First-principles data

At the DFT (r2SCAN) level, the (100) surface of CdHg4Se3Te2 [Imm2] (6.7 Å film) shows a nearest-neighbor distance averaged over all atoms of 2.671 Å, a film thickness measured between the outermost atomic centers of 5.100 Å and a min. internuclear distance of 2.610 Å.